LDA (VWN) gives K2Li4LaAcAs4 in C2/m (remark: doubtful: it includes the strain energy of another functional's geometry) a mixing enthalpy with respect to P-3m1 KLi2AcAs2 and P-3m1 KLi2LaAs2 of 3.341 meV/atom.